DFT results

With DFT (r2SCAN), we obtain for Co replacing Pt in PtIn6 (space group P4/mmm) (site fraction 1/4) a substitution energy of 1.92 eV. Calculations on tetragonal zircon BiVO4 (space group I41/amd) with r2SCAN+D3(BJ)-ATM yield a theoretical maximum bandgap in the neighbourhood of the Fermi energy of 2.828 eV and a theoretical occupied-unoccupied gap of 2.828 eV. With DFT (r2SCAN), we obtain for the (10-10) surface of Mg3Y3Ir2Au (space group P-62m) (12.7-Å-thick slab) a density of states within about 0.2 eV of the Fermi energy of 0.607 states/eV per atom. Calculations on CsK2OsO4 (space group I-4m2) with DFT (r2SCAN) yield a magnetic moment per atom of 0.12 μ_B/atom. With DFT (r2SCAN), we obtain for a neutral Mg interstitial in MgIn7 (space group Fm-3m) (32-atom cell) a max. displacement of host atoms of 2.501 angstrom. Calculations on the (11-20) surface of Co4NiCu2 (space group R-3m) (4.9-Å-thick slab) with DFT (r2SCAN) yield a work function φ of 4.45 eV. With DFT (r2SCAN), we obtain for a neutral Po-site vacancy in HfPo (space group P6_3/mmc) (Hf-rich limit, 36-atom supercell) a formation energy of 0.42 eV. Calculations on Sn2Ge3SeTe4 (space group Imm2) with PET-OMat-S (machine-learned potential) (remark: without LO-TO splitting) yield a highest phonon wavenumber at q = 0 (without LO–TO splitting) of 168 cm^-1. Calculations on a neutral vanadium-on-Hf antisite in Hf2TiV2Se10 (space group P-3m1) (45-atom supercell, referenced to the pure elements) with rVV10 yield a formation energy of 1.95 eV. With DFT (LDA), we obtain for the (001) surface of AuHgS (space group C2/m) (12.9 Å film) (remark: doubtful: it includes the strain energy of another functional's geometry) a surface formation energy of 0.71 J/m2. Calculations on a neutral Rh-on-Cu antisite (site 1 of 3) in Mg4RhCu3 (space group P4/mmm) (calculated in a cell of 32 atoms) with vdW-DF2 yield a density of states within about 0.4 eV of the Fermi energy of 0.390 states/eV per atom. With DFT (PBEsol), we obtain for In replacing Cd (site 2 of 4) in Cd4Zn2S3Te3 (space group P3m1) (site fraction 1/12) (remark: doubtful: the moment doesn't fit the electron count, so bands are partly filled on this k-mesh) a net μ_spin per cell of 0.778 Bohr magnetons and a largest local magnetic moment (spin contribution) of 0.161 Bohr magnetons.